Calculated properties

Compound; Space group; Case; Method; Remark; Result
amorphous oxide with a metal composition of In:Ga:Zn = 5:1:6; -; "Zn atom (bonded to 5 O; 3.98 Å from the defect) at an O vacancy (charge +2; the missing O was bonded to 2 In and 2 Zn; nearest metals Zn at 2.3 Å, In at 2.4 Å, Zn at 2.5 Å, In at 2.6 Å and Zn at 3.0 Å)"; HSE06 on r²SCAN geometries; "such values missed their lab check; a learned potential made the glass"; ⁶⁷Zn quadrupole coupling constant (C_Q) -17.9 MHz
α-GeTe; #160; silicon substitutional on tellurium; DD-RSH-CAM; "a further charge may be stable; this method missed its lab check"; "highest stable charge q 0.00 e; lowest stable defect charge state -2 e"
WOCl4 on Si(100)-(2×1) with each dimer atom capped by a single Cl; -; non-dissociative adsorption, θ = 0.85 nm⁻²; r²SCAN+rVV10; not checked against measurements; adsorption energy E_ads (negative = exothermic) -0.46 eV
Ru; #225; mode I cleavage on (111), cut across the 2.19 Å interlayer gap; r²SCAN+rVV10 on r²SCAN geometries; not checked against measurements; "ideal work of separation to form two surfaces relaxed with (1×1) periodicity 5.92 J m-2; unrelaxed work of separation (both surfaces combined) 6.17 J m-2; ideal cleavage strength (rigid separation, estimated at the opening where the r2SCAN stress peaks) 41.0 GPa"
Σ77 (645)[11-2] symmetric tilt grain boundary in fcc Rh; -; -; r2SCAN; -; r_void,max (void center to nearest nucleus) 2.21 Å
the reaction Sc(N(CH3)2)2* → Sc(CH3NCH2)(N(CH3)2)* + H* on Al/Sc-terminated Al3Sc(111); -; -; r²SCAN+rVV10//rev-vdW-DF2; the same calculation in rev-vdW-DF2 missed its lab check; energy barrier for the surface reaction from the adsorbed initial state 0.89 eV
amorphous Al2O3 with 7.2 F per nm²; -; C atom (bonded to 2 H, O and C) of intact adsorbed EtOH, coverage 0.90 per nm²; r²SCAN ΔSCF on r²SCAN+rVV10 geometries; "not checked against measurements; one small patch, and a learned potential made the glass; the surface is metastable, as it has a lower form"; "core-level C 1s binding-energy shift (relative to C bonded to 2 H, O and C in gaseous EtOH) 1.20 eV; initial-state part of the C 1s shift (relative to C bonded to 2 H, O and C in gaseous EtOH) 2.03 eV; final-state (screening) part of the C 1s shift (relative to C bonded to 2 H, O and C in gaseous EtOH) -0.83 eV"
gaseous Hf(NCO); -; name: (isocyanato)hafnium; ωB97M-V//ωB97X-D3(BJ); not checked against measurements; "electron affinity at the fixed neutral geometry 0.33 eV; adiabatic electron affinity 0.42 eV; VDE (anion) 0.60 eV"